Simulation summary

With r2SCAN+rVV10, we obtain for BiCoLaSn2 (P4/mmm) a Fermi-level DOS projected onto Bi 6p orbitals (per eV per Bi atom) of 0.22.
With r2SCAN meta-GGA, we obtain for Sc2Pd3Sn (P-3m1) a scandium 3d occupation number per atom of 1.7, a centroid of the occupied Sc 3d PDOS (EF = 0) of -2.53 eV, a palladium 4d occupation number per atom of 9.3, a centroid of the occupied Pd 4d PDOS (EF = 0) of -3.53 eV, a tin 5s occupation number per atom of 1.4 and a centroid of the occupied Sn 5s PDOS (EF = 0) of -8.10 eV.
With r2SCAN meta-GGA, we obtain for BaAgIn2Ga (I4mm) an indium 5p occupation number per atom of 2.2, a centroid of the occupied In 5p PDOS (EF = 0) of -2.77 eV, a gallium 4s occupation number per atom of 1.3, a centroid of the occupied Ga 4s PDOS (EF = 0) of -5.97 eV, a gallium 4p occupation number per atom of 2.5 and a centroid of the occupied Ga 4p PDOS (EF = 0) of -2.41 eV.
With r2SCAN meta-GGA, we obtain for MnPd3Zn (Cmcm) an average Mn Bader charge of 0.91 e, an average Pd Bader charge of -0.44 e and an average Zn Bader charge of 0.41 e.
With r2SCAN+rVV10, we obtain for Br8Ca2PbSr (P2/m) a formation energy relative to the convex hull of 32 meV/atom, a cohesion energy of 3.76 eV atom⁻¹, a mass per unit volume of 4.09 g/cm³ and a formation energy per atom including spin-orbit coupling of -1.960 eV atom⁻¹.
Calculations on antiperovskite Mn3NNi with r2SCAN meta-GGA yield a shear modulus of 85.3 GPa, an elastic modulus (E) of 212 GPa, a transverse contraction ratio of 0.24, a mass per unit volume of 6.75 g/cm³, a K of 137 GPa and a universal elastic anisotropy (AU) of 0.27.
With r2SCAN meta-GGA, we obtain for CeAl2 (Fd-3m) an abs. cross section per particle volume (small sphere in water, 400–700 nm) of 14 μm²/μm³ and an abs. cross section per particle volume (small sphere in water, 700–1350 nm) of 4.7 μm²/μm³.
With HSE06 hybrid DFT, we obtain for KMgInCl4 (P21/m) a theoretical band gap Eg of 4.7 eV.
Calculations on YScO3 (P63cm) with r2SCAN meta-GGA yield a bulk modulus of 162 GPa.
With r2SCAN meta-GGA, we obtain for SrRh2P2 (I4/mmm) a rhodium 4d occupation number per atom of 8.2, a centroid of the occupied Rh 4d PDOS (EF = 0) of -3.93 eV, a phosphorus 3p occupation number per atom of 3.8 and a centroid of the occupied P 3p PDOS (EF = 0) of -4.67 eV.
With r2SCAN meta-GGA, we obtain for AsCHfTa (P-6m2) a shear modulus of 140 GPa, an elastic modulus (E) of 344 GPa, a transverse contraction ratio of 0.23, a mass per unit volume of 12.5 g/cm³, a K of 209 GPa and a universal elastic anisotropy (AU) of 0.26.
With r2SCAN+rVV10, we obtain for AmCl6Fr2K (Fm-3m) an average volume per atom of 35 A^3/atom.
With r2SCAN meta-GGA, we obtain for Ag4Au4Ca3 (Immm) a density of electronic states at εF of 0.33 per eV per atom.
Calculations on NiScZn (Cmcm) with r2SCAN meta-GGA yield a Vzz(Sc) of 1.45 ×10²¹ V/m², a Sc quadrupolar asymmetry parameter ηQ of 0.24, a Sc NQCC (absolute value) of 7.72 MHz, a highest nuclear quadrupole resonance frequency of scandium of 1.64 MHz, a Vzz(Ni) of 1.37 ×10²¹ V/m² and a Ni quadrupolar asymmetry parameter ηQ of 0.02.
Calculations on MgSnYb (P-62m) with r2SCAN meta-GGA yield an average volume per atom of 26 A^3/atom.
With r2SCAN meta-GGA, we obtain for Ca2Ga3Pt4Sb (P-4m2) (remark: elastically unstable) a mass per unit volume of 10.1 g/cm³.
With r2SCAN meta-GGA, we obtain for FeSiTi4 (P4/mcc) a magnetic moment of 0.0 μB/atom.
With r2SCAN meta-GGA, we obtain for CrN4SrZr2 (Cmcm) a Fermi-level DOS projected onto Sr 4d orbitals (per eV per Sr atom) of 0.16, a Fermi-level DOS projected onto Cr 3d orbitals (per eV per Cr atom) of 0.83, a Fermi-level DOS projected onto Zr 4d orbitals (per eV per Zr atom) of 0.45 and a Fermi-level DOS projected onto N 2p orbitals (per eV per N atom) of 0.13.
With r2SCAN meta-GGA, we obtain for AuNiZn2 (I4/mmm) a worst-axis ρ0λ of 12.5 ×10⁻¹⁶ Ω m².
With r2SCAN meta-GGA, we obtain for TiPd6Sn (P4/mmm) a real part of the dielectric constant at a wavelength of 633 nm of 3.8 and an imaginary part of the dielectric constant at a wavelength of 633 nm of 42.
With r2SCAN meta-GGA, we obtain for CaF8Li2Np (C2) an average volume per atom of 12 A^3/atom.
Calculations on CeFrSe2 (R-3m) with r2SCAN+rVV10 yield an average volume per atom of 36 A^3/atom.
Calculations on Ca2MoNpO6 (P21/c) with r2SCAN+U yield an average volume per atom of 13 A^3/atom.
Calculations on BaNiSe3U (Cmcm) with r2SCAN+rVV10 yield a shortest Ni–Se bond length of 2.41 Å, a shortest U–Se bond length of 2.79 Å and a shortest Ba–Se bond length of 3.21 Å.